amorphous SiO2 with 4.1 OH per nm², inhibitor layer of 1-hexene (bound by BuCHCH2 + H* → C6H13*), 1.45 nm² cell, 0.7 molecules per nm²
functional: r2SCAN+rVV10
remark: one patch of a glass that a learned potential made; the slab has a lower form; this layer may not form
mean d_C-O at the adsorbate-surface interface: 1.44 angstrom
average total Bader charge of the largest chemisorbed fragment of a molecule: 0.62 e
change in the cell's dipole moment from the uninhibited surface (positive if its positive end points outward): 0.00 e Å